formula & symmetry & case & method & remark & result \\
\hline
Ti2MnB6 & R-3m & - & PBEsol & - & average volume per atom 8.1 Å³ per atom \\
body-centered cubic ruthenium & - & - & LDA (VWN) & - & average DOS within approximately ±0.2 eV of the Fermi level 1.976 states/eV per atom; average band velocity magnitude at E$_{F}$ 3.634 10⁵ m/s \\
CsPN$_{2}$ & No. 227 & - & N12-SX & - & average volume per atom 13.6 Å³ per atom \\
Ag3Co3SeS5 & Cm & - & HSE06 & doubtful: the cell and its end members may not have kept one structure & ΔE$_{mix}$ vs. R$\bar{3}$m AgCoS$_{2}$ and R$\bar{3}$m AgCoSe$_{2}$ 6.622 meV per atom \\
BaSrCaTeO$_{6}$ & No. 8 & - & HSE06 & - & CBM effective mass 0.45 m0 \\
PtAu & No. 51 & - & r2SCAN & - & calculated density 19.74 g/cm3; mean distance to the closest neighbouring atom 2.783 Å; cell parameter a 4.783 Å; lattice constant b 2.793 Å; unit-cell edge length c 4.937 Å; mean distance between the platinum site and the 12 closest atoms 2.858 Å \\
Ni2Pd7 & Fmmm & - & EAM (force field) & - & B$_{0}$ 183 GPa \\
Pb$_{4}$ZnTeSe$_{4}$ & No. 87 & - & PBEsol & without LO-TO splitting & highest Γ-point phonon frequency 143 cm-1 \\
LiZn$_{2}$GaO$_{4}$ & No. 121 & - & evGW0@PBEsol & - & calculated band gap E$_{g}$ 3.98 eV \\
W3Ti & Pm-3n & - & MS2 & - & average DOS within approximately ±0.2 eV of the Fermi level 1.035 states/eV per atom \\
BaCu$_{2}$P$_{4}$ & No. 70 & - & MACE-MPA-0 (machine-learned potential) & without LO-TO splitting & highest Γ-point phonon frequency 336 cm-1 \\
magnesium boron nitride & No. 194 & (0001) plane strained biaxially by -2% & HSE06 & - & out-of-plane strain normal to (0001) 0.958 % \\